* α-cristobalite SiO2(101) surface with 4.9 single silanol groups/nm², reaction Si-O-H* + Ti(OMe)4 → Si-O-Ti(OMe)3* + MeOH (next cycle's ligand exchange; following O-H* + SiCl4 → O-SiCl3* + HCl and then O-SiCl3* + H2O → O-SiCl2(OH)* + HCl and then O-SiCl2(OH)* + H2O → O-SiCl(OH)2* + HCl and then O-SiCl(OH)2* + H2O → O-Si(OH)3* + HCl; the grafted Si is bonded to one O of the surface), 1.63 nm² cell: HSE06-D3(BJ)//r2SCAN+rVV10 (remark: r2SCAN+rVV10 missed its lab check on barriers) energy barrier relative to the adsorbed reactants 0.40 eV, transition-state energy relative to the separated reactants -0.84 eV, reverse barrier height measured from the adsorbed product state 0.44 eV, overall barrier E_b (biggest climb from any state to a downstream state, up to and including desorption) 0.65 eV
* β-Si3N4(0001) with 6.0 NH2 and 6.0 NH per nm², reaction N-H* + Cu(hfac)2 → N-Cu(hfac)* + Hhfac (first ligand exchange), 1.50 nm² cell: HSE06-D3(BJ)//r2SCAN+rVV10 (remark: r2SCAN+rVV10 missed its lab check on barriers) activation barrier relative to the adsorbed state 1.63 eV, transition-state energy relative to the separated reactants 0.19 eV, reverse reaction barrier relative to the adsorbed product state 0.12 eV
* Ge(110) with a single hydrogen atom chemisorbed on each first-layer germanium atom, etch step (*Ge)(*GeH)2Ge(CH3) + HCl(g) → (*Ge)(*GeH)GeCl(CH3) + *GeH2 (HCl breaking the Ge-Ge chain bond), 1.36 nm² cell: rev-vdW-DF2//r2SCAN+rVV10 (remark: r2SCAN+rVV10 missed its lab check on barriers; a lower path may exist) activation barrier relative to the adsorbed reactants 1.70 eV, transition-state energy relative to the separated reactants 1.55 eV, reverse activation barrier 0.36 eV, overall activation barrier ΔE‡ (largest uphill difference between any state and a subsequent one) 1.70 eV
* Si(100)-(2×1), with one F on each dimer atom, etch step F(g) → F (on the site's own Si), with the surface's Si-Si parted (the first reaction of F• near the Si-Si dimer bond of (*Si)2(*SiF)SiF; biaxially strained by -2%), 1.14 nm² cell: rev-vdW-DF2//r2SCAN+rVV10 (remark: r2SCAN+rVV10 missed its lab check on barriers; a barrierless path may exist; another bond may react more easily; semilocal DFT tends to lower or remove radicals' barriers; the etchant has already bound at the start; the saddle may be that of another motion) activation barrier with respect to the path's initial configuration 0.35 eV, transition-state energy relative to the separated reactants -3.31 eV
* hydroxylated monoclinic HfO2(-111) surface with terminal and bridging OH densities of 2.3 and 2.3 nm⁻², respectively, reaction O-H* + FeCp2 → O-Fe(C5H5)* + CpH (first ligand exchange), 1.31 nm² cell: RPBE//r2SCAN+rVV10 (remark: r2SCAN+rVV10 missed its lab check on barriers; a spin crossing wasn't calculated; its electronic state is in doubt; the path was followed in a higher electronic state) activation barrier relative to the adsorbed state 2.62 eV, transition-state energy relative to the separated reactants 2.94 eV, reverse reaction barrier relative to the adsorbed product state 0.67 eV, max(E_j − E_i) over all states i and later states j of the reaction path, including the desorbed state 2.94 eV